First-principles data

formula  symmetry  method  shear modulus (Hill average) [GPa]  Young's modulus (Hill average) [GPa]  Poisson's ratio (Hill average)  Vickers hardness (empirical estimate) [GPa]  longitudinal speed of sound in a polycrystal [km/s]  transverse speed of sound in a polycrystal [km/s]
Al<sub>5</sub>Ga<sub>3</sub>PAs<sub>7</sub>  Pm  MACE-MPA-0 (machine-learned potential)  35.82  93.27  0.302  5.408  5.596  2.980